boron nitride (F-43m, no. 216), Ni_B defect, net charge -1, S = 1 spin state, roughly Cs-symmetric; PBEsol on HSE06 geometries; net spin on all the B atoms 0.08 electrons; net spin on all the N atoms 0.66 electrons; net spin on all the Ni atoms 1.26 electrons